Calculated properties

crystal, case, method, remark, result
α-cristobalite SiO₂(101) with an F coverage of 4.9 nm⁻², "etch step (*O)SiF3 + H(g) → *O• + SiHF3(g) (H• breaking the last Si-O back bond, from the Si side; once the site has reacted with 2 HF), A = 1.63 nm² per surface cell", rev-vdW-DF2//r2SCAN+rVV10, r2SCAN+rVV10 missed its lab check on barriers; semilocal DFT tends to lower or remove radicals' barriers, "activation barrier relative to the adsorbed state 1.62 eV; energy of the transition state relative to the isolated reactants 1.58 eV; transition-state energy relative to the adsorbed products 0.27 eV; max_(i<j) (Ej − Ei) along the reaction path, including desorption 1.69 eV"
"Si(111) capped by a monolayer of H, one on each topmost Si", "etch step (*Si)2Si(OH)2 + HF(g) → (*Si)SiF(OH)2 + *SiH (HF breaking the Si-Si back bond; once the site has reacted with 1 H2O), A = 1.15 nm² per surface cell", ωB97M-V//r2SCAN+rVV10 with a CCSD(T) cluster correction, r2SCAN+rVV10 missed its lab check on barriers, "activation barrier relative to the adsorbed state 1.88 eV; energy of the transition state relative to the isolated reactants 1.43 eV; Eb,rev 2.60 eV"